DFT results

Task: estimate the DFT-LDA result for Pca2₁ Hf₀.₅Zr₀.₅O₂ with 6.25% Tb on cation sites, compensated by vacancies on 1.56% of O sites (cell and ions relaxed to zero stress, single Hf₁₅Zr₁₅Tb₂O₆₃ SQS cell, single-domain state, 1 along the long axis, 3 along P measured from the fluorite phase) (remark: not checked against measurements).
Answer: stiffness tensor element c44 85 GPa, stiffness tensor element c55 85 GPa and stiffness tensor element c66 120 GPa

Task: estimate the hybrid DFT (HSE06) result for Pca2₁ Hf₀.₅Zr₀.₅O₂ with 12.5% Pr on cation sites, compensated by vacancies on 3.12% of O sites (cell and ions relaxed to zero stress, single Hf₁₄Zr₁₄Pr₄O₆₂ SQS cell, single-domain state, 1 along the long axis, 3 along P measured from the fluorite phase) (remark: not checked against measurements).
Answer: stiffness tensor element c44 76 GPa, stiffness tensor element c55 55 GPa and stiffness tensor element c66 93 GPa

Q: What does DFT-LDA give for cation-codoped polar orthorhombic Hf₀.₅Zr₀.₅O₂ containing Ca (3.12% of cation sites) and Ta (6.25% of cation sites) (cell and ions relaxed to zero stress, single Zr₁₅Hf₁₄Ta₂CaO₆₄ SQS cell, single-domain state, 1 along the long axis, 3 along P measured from the fluorite phase) (remark: not checked against measurements)?
A: The stiffness tensor element c44 is 90 GPa, the stiffness tensor element c55 is 96 GPa and the stiffness tensor element c66 is 135 GPa.

Q: What does hybrid DFT (HSE06) give for polar orthorhombic (Pca21) Hf0.5Zr0.5O2 with Al on 6.25% of the cation sites and P on 6.25% of the cation sites (stress-free, one quasi-random Hf14Zr14Al2P2O64 cell, single domain, axis 1 the long one and 3 along the polarization as counted from fluorite) (remark: not checked against measurements)?
A: The stiffness tensor element c44 is 80 GPa, the stiffness tensor element c55 is 50 GPa and the stiffness tensor element c66 is 81 GPa.

Task: estimate the DFT (r2SCAN) result for orthorhombic Pca2_1 HfO₂:Sr (3.12% of cation sites) with compensating vacancies on 1.56% and additional uncompensated vacancies on 3.12% of the O sites (cell and ions relaxed to zero stress, single Hf₃₁SrO₆₁ SQS cell, single-domain state, 1 along the long axis, 3 along P measured from the fluorite phase) (remark: not checked against measurements).
Answer: stiffness tensor element c44 89 GPa, stiffness tensor element c55 81 GPa and stiffness tensor element c66 118 GPa

Q: What does r2SCAN+rVV10 give for cation-codoped polar orthorhombic HfO₂ containing Y (3.12% of cation sites) and V (3.12% of cation sites) (cell and ions relaxed to zero stress, single Hf₃₀YVO₆₄ SQS cell, single-domain state, 1 along the long axis, 3 along P measured from the fluorite phase) (remark: not checked against measurements)?
A: The stiffness tensor element c44 is 91 GPa, the stiffness tensor element c55 is 85 GPa and the stiffness tensor element c66 is 127 GPa.

Q: What does hybrid DFT (HSE06) give for Ti-doped polar orthorhombic Hf₀.₇₅Zr₀.₂₅O₂ (Pca2₁) with Ti on 3.12% of cation sites (cell and ions relaxed to zero stress, single Hf₂₃Zr₈TiO₆₄ SQS cell, single-domain state, 1 along the long axis, 3 along P measured from the fluorite phase) (remark: not checked against measurements)?
A: The stiffness tensor element c44 is 94 GPa, the stiffness tensor element c55 is 82 GPa and the stiffness tensor element c66 is 128 GPa.

Q: What does DFT (PBEsol) give for polar orthorhombic (Pca21) ZrO₂ with Al on 6.25% of the cation sites and H on 3.12% of the anion sites (cell and ions relaxed to zero stress, single Zr₃₀Al₂O₆₂H₂ SQS cell, single-domain state, 1 along the long axis, 3 along P measured from the fluorite phase) (remark: not checked against measurements)?
A: The stiffness tensor element c44 is 80 GPa, the stiffness tensor element c55 is 70 GPa and the stiffness tensor element c66 is 108 GPa.

Task: estimate the DFT-LDA result for orthorhombic Pca2_1 ZrO₂:Sr (3.12% of cation sites) with compensating vacancies on 1.56% and additional uncompensated vacancies on 3.12% of the O sites (cell and ions relaxed to zero stress, single Zr₃₁SrO₆₁ SQS cell, single-domain state, 1 along the long axis, 3 along P measured from the fluorite phase) (remark: not checked against measurements).
Answer: stiffness tensor element c44 78 GPa, stiffness tensor element c55 81 GPa and stiffness tensor element c66 109 GPa

Task: estimate the DFT (PBEsol) result for Sn-doped polar orthorhombic ZrO₂ (Pca2₁) with Sn on 6.25% of cation sites ((111) film, -2% biaxial strain, Zr₃₀Sn₂O₆₄ SQS cell, single domain, axis 1 = long axis, axis 3 ∥ P (fluorite reference)) (remark: not checked against measurements).
Answer: stiffness tensor element c44 85 GPa, stiffness tensor element c55 91 GPa and stiffness tensor element c66 128 GPa

Task: estimate the hybrid DFT (HSE06) result for cation-codoped polar orthorhombic HfO₂ containing Al (3.12% of cation sites) and P (3.12% of cation sites) (cell and ions relaxed to zero stress, single Hf₃₀AlPO₆₄ SQS cell, single-domain state, 1 along the long axis, 3 along P measured from the fluorite phase) (remark: not checked against measurements; a more distorted form of the stress-free polar phase is lower).
Answer: stiffness tensor element c44 85 GPa, stiffness tensor element c55 62 GPa and stiffness tensor element c66 107 GPa

Task: estimate the r2SCAN+rVV10 result for cation-codoped polar orthorhombic HfO₂ containing Ba (6.25% of cation sites) and Ta (12.5% of cation sites) (cell and ions relaxed to zero stress, single Hf₂₆Ta₄Ba₂O₆₄ SQS cell, single-domain state, 1 along the long axis, 3 along P measured from the fluorite phase) (remark: not checked against measurements).
Answer: stiffness tensor element c44 91 GPa, stiffness tensor element c55 84 GPa and stiffness tensor element c66 114 GPa

Task: estimate the DFT-LDA result for Pca2₁ Hf₀.₇₅Zr₀.₂₅O₂ with 12.5% Y on cation sites, compensated by vacancies on 3.12% of O sites (cell and ions relaxed to zero stress, single Hf₂₁Zr₇Y₄O₆₂ SQS cell, single-domain state, 1 along the long axis, 3 along P measured from the fluorite phase) (remark: not checked against measurements).
Answer: stiffness tensor element c44 73 GPa, stiffness tensor element c55 69 GPa and stiffness tensor element c66 101 GPa

Q: What does DFT (PBEsol) give for Pca2₁ HfO₂ with 18.8% Pr on cation sites, compensated by vacancies on 4.69% of O sites (cell and ions relaxed to zero stress, single Hf₂₆Pr₆O₆₁ SQS cell, single-domain state, 1 along the long axis, 3 along P measured from the fluorite phase) (remark: not checked against measurements; the polar phase is strongly distorted)?
A: The stiffness tensor element c44 is 73 GPa, the stiffness tensor element c55 is 67 GPa and the stiffness tensor element c66 is 86 GPa.

Q: What does DFT (r2SCAN) give for polar orthorhombic (Pca21) Hf0.5Zr0.5O2 with Gd on 12.5% of the cation sites, Si on 6.25% of the cation sites and compensating vacancies on 3.12% of the O sites (stress-free, one quasi-random Hf13Zr13Gd4Si2O62 cell, single domain, axis 1 the long one and 3 along the polarization as counted from fluorite) (remark: not checked against measurements; a more distorted form of the stress-free polar phase is lower)?
A: The stiffness tensor element c44 is 63 GPa, the stiffness tensor element c55 is 58 GPa and the stiffness tensor element c66 is 90 GPa.

Task: estimate the DFT-LDA result for polar orthorhombic (Pca21) HfO₂ with Al on 6.25% of the cation sites and H on 3.12% of the anion sites (cell and ions relaxed to zero stress, single Hf₃₀Al₂O₆₂H₂ SQS cell, single-domain state, 1 along the long axis, 3 along P measured from the fluorite phase) (remark: not checked against measurements).
Answer: stiffness tensor element c44 95 GPa, stiffness tensor element c55 87 GPa and stiffness tensor element c66 132 GPa